DFT results

O on N's site with added H near the interface of Si3N4 on the polar faces of Al0.25Ga0.75N, 4.1 Å into Al₀.₂₅Ga₀.₇₅N from its metal-face (0001) plane, which forms interface 1 with Si₃N₄; HSE06 (remark: one site in one model; a metastable level; the passivant doesn't stay bonded at the defect; its depth differs with its charge; this method missed its lab check); transition level above valence band of Al0.25Ga0.75N (+2/+1): 2.98 eV
MgO (Fm-3m), Ga on Mg's site, charge 0, spin 1/2, about Oh symmetry, nucleus: Mg with 6 O at 2.10 to 2.11 Å, 5.16 Å from the atom with the most spin, mean of 24 alike; HSE06 (remark: this charge is never the stable one); quadrupole coupling eQVzz/h of ²⁵Mg: 0.17 MHz; net spin on the atom (in its Voronoi cell): 0.001 electrons
hydroxyl-covered β-Ga₂O₃(010) slab with 5.8 terminal and 5.8 bridging OH per nm² of surface, N atom (in C4H13N2OSn; bonded to 2 C and Sn, and to Ga of the surface) of the adsorbed product of the step O-Sn(NMe2)3* + H2O → O-Sn(NMe2)2(OH)* + HNMe2 (earlier: Sn(NMe2)4 binds at O-H and loses NMe2 as HNMe2), adsorption density 0.73 nm⁻²; r²SCAN+rVV10 (remark: the product may have lower forms); shortest bond length N-C: 1.47 Å; longest bond length N-C: 1.48 Å; bond length N-Sn: 2.23 Å; bond length N-Ga (to the surface): 2.04 Å; height above the adsorbate-free surface's top heavy atom: 0.1 Å
N_Si–H complex near the Si(001)/HfO₂ interface, in the silicon, 1.8 Å away from interface 1 with HfO₂, top (001) face; r2SCAN (remark: one site in one model; includes a wider rearrangement of the stack; its depth differs with its charge; not checked against measurements); binding energy (positive if bound) relative to interstitial H 7.9 Å into the Si (Fermi level at the VBM of Si): 2.46 eV; binding energy (positive if bound) relative to interstitial H 7.9 Å into the Si (Fermi level at mid-gap of Si): 2.46 eV; binding energy (positive if bound) relative to interstitial H 7.9 Å into the Si (Fermi level at the CBM of Si): 2.09 eV
bond-breaking step Ir(CH₂CHCH₂)₃* → Ir(CH₂CHCH₂)₂(CH₂CHCH)* + hydrogen adatom on iridium (111) with a preadsorbed NH density of 3.7 nm⁻², surface cell area 1.61 nm²; rev-vdW-DF2 (remark: this method missed its lab check on clean surfaces' barriers; the layer rearranges into a lower form than its reference; counts from the reactant's rearranged layer; the top may be too high, as its layer is in a higher form than the reactant's; the search may have missed a lower arrangement of the layer; the barrier may be far too high, as the top wasn't joined to the reactant; the barrier may be too low, as DFT didn't follow the whole path; no saddle, as the path falls straight to the products); energy of the proposed path's top above the adsorbed reactant: 0.68 eV
NH₂/NH-terminated β-Si₃N₄(0001) (6.0 and 6.0 nm⁻², respectively), reaction N-SiHCl2* + H → N-SiCl2* + H2 (hydrogen abstraction by a radical; following N-H* + SiHCl3 → N-SiHCl2* + HCl; the grafted Si is bonded to one NH of the surface), 1.50 nm² supercell; rev-vdW-DF2//r²SCAN+rVV10 (remark: not checked against measurements; no other adsorption site was searched); adsorption energy before reaction (negative if bound): -0.12 eV
Os-Al compound OsAl (Pm3̄m), vacancy-mediated In diffusion, Al-site substitutional–vacancy pair, vacancy also on the Al site; PBEsol on r²SCAN geometries (remark: not checked against measurements; an upper bound; activation energies built on it missed their lab check); migration barrier (in all three dimensions): 4.23 eV; top of the highest hop in which the guest moves (above the lowest guest-vacancy pair): 3.74 eV
α-Al2O3 (R-3c), interstitial Ni, net spin 2 μB at charge +2 and 1 μB at charge +1; HISS + one-dimensional multiphonon theory with HSE06 coupling (remark: from an extrapolated curve; other routes probably dominate; depends on where the coupling is taken; such values missed their lab check badly, and real capture can be far faster); direct multiphonon capture cross-section at 300 K (electron capture at charge +2): 1.5e-21 cm²
elementary step *CH₃CCHC → *CH₂CCHC + *H over Sc/Si-terminated ScSi(010) (lattice parameters ordered c < a < b); harmonic transition-state theory on r²SCAN+rVV10//rev-vdW-DF2 (remark: the same calculation in rev-vdW-DF2 missed its lab check on barriers); log10 of the forward rate constant in s⁻¹ (200 °C): 0.6; log10 of the forward rate constant in s⁻¹ (300 °C): 2.7; log10 of the forward rate constant in s⁻¹ (400 °C): 4.2; log10 of the backward rate constant in s⁻¹ (300 °C, per site at unit coverages): 6.2
substitutional B on the C site with added H near the SiO₂/4H-SiC{0001} interface, 4H-SiC(0001) Si-face/SiO₂, interface no. 1, 1.3 Å on the semiconductor side; HISS (remark: one site in one model; shallow levels aren't counted; its depth differs with its charge); stable charge with the Fermi level at the VBM of 4H-SiC: 1 e; stable charge with the Fermi level at the CBM of 4H-SiC: 0.00 e
non-crystalline In-Zn oxide of metal composition In:Zn = 5:1, O atom (bonded to 2 In and 2 Zn; 3.45 Å from the defect) at interstitial H (charge -1; as a hydroxyl; nearest metals Zn at 2.2 Å, In at 2.4 Å, In at 2.5 Å, In at 2.7 Å and In at 3.1 Å); HSE06 on r²SCAN geometries (remark: such values missed their lab check; a learned potential made the glass; the structure isn't a minimum in HSE06; it may ionize in a larger cell; metals trap two of the electrons, and in HSE06 such forms are almost never as stable as charge +1; includes a lasting rearrangement of the glass); quadrupole coupling C_Q of ¹⁷O: 2.61 MHz
Co (Fm-3m), A step (close-packed, with a square microfacet) on the (111) surface, unreconstructed, one layer high, from the vicinal (223) surface with terraces 9.9 Å wide; LDA on rescaled PBEsol geometries (remark: such dipoles came out smaller than the few measured ones); step dipole moment per period (positive if it lowers the work function): 0.200 D
SiH₃SiHSiH₃ on Si-terminated NbSi₂(101̄2) with 13.7 preadsorbed Si atoms per nm², surface cell area 1.53 nm²; optB88-vdW//rev-vdW-DF2 (remark: the same calculation in rev-vdW-DF2 missed its lab check on clean surfaces; an adsorbed state may be short-lived; the layer has a lower arrangement that the search missed); change in adsorption energy from the clean surface (positive if weaker): 0.21 eV
diamond-structure Si (Fd-3m) in which S replaces 1.56% of the atoms (N_S = 7.7×10²⁰ cm⁻³), periodically doped with neutral impurities, r2SCAN cell parameters from before doping, excluding SOC; LAK on r²SCAN geometries (remark: not checked against measurements; its carriers are neither clearly free nor bound); calculated mean energy of the impurity band in the gap (above the valence band edge): 1.08 eV; calculated bottom of the impurity band in the gap (above the valence band edge): 0.68 eV; calculated top of the impurity band in the gap (above the valence band edge): 1.25 eV; filling of the impurity band in the gap: 93 %; share on S of the impurity band in the gap: 15 %; share on S's neighbors of the impurity band in the gap: 38 %
substitutional Al on the Si site at the Si-terminated CoSi₂(111)/Ru(0001) coincidence interface, A = 0.86 nm² per solute, coincidence lattice of 7:13 surface meshes, azimuthal rotation 5.2°, Ru strained by 2% and 2%; RPBE (remark: the same calculation in r2SCAN missed its lab check; an idealized interface, with no sites tried inside the Ru; the conductor would break within itself first); Rice-Wang change in the work of separation per solute atom (negative if embrittling) (solute on the Ru fracture surface): 1.37 eV
interstitial H near the interface of SiO₂ on the polar faces of GaN, 1.2 Å inside GaN from interface 1, where its (0001) Ga face meets SiO₂, bonds to 1 N in charge state +1 and to 1 Ga in charge state -1; r2SCAN (remark: one site in one model; its depth differs with its charge; the same calculation in HSE06 missed its lab check); transition level above valence band of GaN (+1/-1): 1.20 eV